DFT results

We ran vdW-DF3-opt2 on the intermetallic Zn2In3 (100) surface (P4/mbm) (3.6 Å film) (remark: doubtful: it includes the strain energy of another functional's geometry) and found that its surface energy is 0.67 J/m2.
We ran r2SCAN+SOC on the intermetallic Ag2In (010) surface (Pnma) (4.2 Å film) (remark: doubtful: it includes the strain energy of another functional's geometry) and found that its surface energy is 0.75 J/m2.
We ran BEEF-vdW on the intermetallic Sc5Co2 (001) surface (C2/c) (9.5 Å film) (remark: doubtful: it includes the strain energy of another functional's geometry) and found that its surface energy is 1.40 J/m2.
When the intermetallic YCu2Zn (100) surface (Pnma) (3.4 Å film) is calculated with r²SCAN, the surface energy is 1.43 J/m2.